First-principles data

K2 P2 Pb1 Sn1 (P3m1, trigonal)
functional: PET-OMat-S (machine-learned potential)
polycrystalline shear modulus in the Voigt-Reuss-Hill approximation: 14.59 GPa
isotropic Young's modulus in the Voigt–Reuss–Hill (VRH) scheme: 36.25 GPa
elastic stiffness constant C11: 51.39 GPa
elastic stiffness constant C12: 17.26 GPa
elastic stiffness constant C13: 11.16 GPa
elastic stiffness constant C33: 34.59 GPa